DFT results

Task: estimate the B3LYP result for orthorhombic Th2Cu3K3S7 [Cmcm].
Answer: formation energy -1.58 eV per atom

Q: What does RPBE give for spinel ZnFe2O4 [Fd-3m]?
A: The formation energy is -1.15 eV per atom.
In experiments on it, the formation enthalpy is -1171.6 kJ/mol (298 K).

Q: What does LDA give for monoclinic TiCl4 [P2_1/c]?
A: The formation energy is -1.74 eV per atom.

Q: What does r2SCANh give for β-FeSe [P4/nmm]?
A: The formation energy is -0.52 eV per atom.
As measured, it has a formation enthalpy of -0.39 eV/atom (298 K).